First-principles data

| Crystal | Symmetry | Method | Density of electronic states g(E) within roughly 0.4 eV on either side of the Fermi level [states/eV per atom] | Largest single-site spin moment (m_max) [μ_B] |
|---|---|---|---|---|
| AuNiCr2 | P4/mmm | WC | 1.043 | 2.053 |